Computed values

At the WC level, the (10-10) surface plane of CaScBi2 in R-3m, #166 (12.2 Å film) (remark: doubtful: it includes the strain energy of another functional's geometry) shows a surface formation energy of 0.86 J m-2.
At the r2SCAN meta-GGA level, the (0001) surface plane of Au2Cu3 in R-3m, #166 (10.7 Å film) shows a surface formation energy of 1.36 J m-2. In the lab, Cu0.6Au0.4 (alloy) shows a mean surface energy of 0.93 J/m² (1123 K).
At the CHGNet 0.3.0 (machine-learned potential) level, the (10-10) surface plane of ZrTiMn4 in P-3m1, #164 (4.1 Å film) shows a surface formation energy of 2.00 J m-2.
According to MS-B86bl, the (1 0 1) surface plane of RhGa4 in P-42_1c, #114 (7.9 Å film) (remark: doubtful: it includes the strain energy of another functional's geometry) has a surface formation energy of 0.50 J m-2.